DFT results

We ran r²SCAN on Ba3Rh in No. 71 and found that its net spin moment is 0.00 μB per atom.
When the (100) surface of C15 NaPt2 in Fd-3m is calculated with r²SCAN, the electron work function is 4.44 eV.
We ran r²SCAN on the (120) surface of Cu4S3Br in No. 31 and found that its surface energy γ is 0.37 J/m^2.
When FeTiSbO6 in No. 102 is calculated with r2SCAN+U, the bulk modulus B is 215 GPa.